Simulation summary

a layer of atomic F on the Pd(111) surface, 10.1 F atoms/nm² / rev-vdW-DF2 (remark: this method missed its lab check on pure metals; metastable, as a structure with a displaced host atom lies lower) / ⟨E_ads⟩ per F, reference HF(g) − ½ H₂(g), negative if exothermic: 0.76 eV